First-principles data

orthorhombic Mo5Nb6Ge (Immm) by r²SCAN -> lattice parameter a 4.538 angstrom, unit cell dimension b 6.470 angstrom, c-axis length 13.64 angstrom, mass per unit volume 9.206 g cm⁻³, nearest-neighbor distance averaged over all atoms 2.761 angstrom, shortest interatomic distance 2.753 angstrom
orthorhombic SnHfSi2O8 (Cmmm) by HSE06 -> lattice parameter a 6.301 angstrom, unit cell dimension b 6.461 angstrom, c-axis length 5.871 angstrom